r2SCAN gives CuZrF6 (space group I4/mmm, No. 139) a theoretical band gap of 0.87 eV.